| crystal | space group | case | method | result |
|---|---|---|---|---|
| In2Ga2SiO8 | C2/m | - | PBEsol | lattice constant a 12.98 Å; lattice constant b 3.093 Å; lattice constant c 9.657 Å; density 5.553 g/cm³; mean distance to the nearest neighbour 1.850 Å; β of the conventional cell 125.9 ° |
| As1 Ga6 P5 | #115 | uniaxial strain ε = -1% along [100] | PBEsol | calculated band gap 1.25 eV |